Simulation summary

At the r2SCAN+rVV10 on rescaled rev-vdW-DF2 geometries level, a layer of O atoms adsorbed on the (011) surface of IrSi terminated by Si (axes b < a < c, 10.2 O atoms/nm²) (remark: the same calculation in rev-vdW-DF2 missed its lab check on pure metals; the layer reconstructs the surface, and other reconstructions may be lower) shows a ⟨E_ads⟩ per O, reference H₂O(g) − H₂(g), negative if exothermic of -0.69 eV.